Computed values

compound  system  theory  result
antipolar orthorhombic (Pbca) HfO2 with Y on 3.12% of the cation sites and H on 1.56% of the anion sites  stress-free, one quasi-random Hf31YO63H cell  r2SCAN+rVV10  average AIM (Bader) charge of Y 2.22 e; average AIM (Bader) charge of Hf 2.73 e; average AIM (Bader) charge of O -1.37 e; average AIM (Bader) charge of H -0.66 e
antipolar orthorhombic (Pbca) ZrO2 with Y on 6.25% of the cation sites and Cl on 3.12% of the anion sites  stress-free, one quasi-random Zr30Y2O62Cl2 cell  r2SCAN+rVV10  average AIM (Bader) charge of Y 2.24 e; average AIM (Bader) charge of Zr 2.68 e; average AIM (Bader) charge of O -1.35 e; average AIM (Bader) charge of Cl -0.70 e
Pca2₁ HfO₂ with 12.5% Y on cation sites, compensated by vacancies on 3.12% of O sites  lattice-matched to the polar phase's (001) plane under 0% biaxial strain, own minimum-energy orientation, cation disorder from a single Hf₂₈Y₄O₆₂ SQS  r2SCAN+rVV10  average AIM (Bader) charge of Y 2.25 e; average AIM (Bader) charge of Hf 2.72 e; average AIM (Bader) charge of O -1.37 e
orthorhombic antipolar HfO₂ (space group No. 61, Pbca) containing yttrium on 6.25% and niobium on 6.25% of its cation sites  lattice-matched to the polar phase's (001) plane under -2% biaxial strain, own minimum-energy orientation, cation disorder from a single Hf₂₈Y₂Nb₂O₆₄ SQS  r2SCAN+rVV10  average AIM (Bader) charge of Y 2.25 e; average AIM (Bader) charge of Hf 2.73 e; average AIM (Bader) charge of Nb 2.88 e; average AIM (Bader) charge of O -1.35 e